DFT results

[hybrid DFT (HSE06)] oxygen vacancy with incorporated fluorine near the interface between amorphous HfO₂ and the amorphous Al₂O₃ beneath it, within non-crystalline HfO₂, 1.9 Å from interface no. 1 (remark: one site in one model; not checked against measurements): E_b (positive if bound) vs. interstitial F 5.2 Å into amorphous HfO₂, E_F at the conduction band minimum of amorphous HfO₂ = -1.49 eV